{"compound": "ZrSiS (zirconium silicon sulfide)", "space_group": "P4/nmm, tetragonal", "method": "DFT-r2SCAN", "single-crystal elastic constant C33 [GPa]": 195, "single-crystal elastic constant C44 [GPa]": 91.0, "single-crystal elastic constant C66 [GPa]": 130}
{"compound": "FeOCl", "space_group": "Pmmn", "method": "r2SCAN0", "single-crystal elastic constant C33 [GPa]": 14.7, "single-crystal elastic constant C44 [GPa]": 5.4, "single-crystal elastic constant C66 [GPa]": 63.6}
{"compound": "Nb2AlC MAX phase", "method": "LAK", "single-crystal elastic constant C33 [GPa]": 308, "single-crystal elastic constant C44 [GPa]": 145, "single-crystal elastic constant C66 [GPa]": 107}
{"compound": "hcp hafnium metal", "space_group": "P63/mmc, hexagonal", "method": "revPBE+D3", "single-crystal elastic constant C33 [GPa]": 210, "single-crystal elastic constant C44 [GPa]": 56.4, "single-crystal elastic constant C66 [GPa]": 60.4, "expt.": "C33 = 196.9 GPa (single crystal, 298 K), C44 = 55.7 GPa (hcp, 298 K), C66 = 52 GPa (single crystal, 298 K)"}